Ag6AuSb in No. 2 by DFT (r2SCAN) -> interband imaginary permittivity ε″ at 3 eV 8.0, interband imaginary permittivity ε″ at 5 eV 4.3